Simulation summary

NiYO<sub>3</sub> [Pnma, #62] / r²SCAN / a-axis length: 5.490 Å / b-axis length: 7.396 Å / unit-cell parameter c: 5.170 Å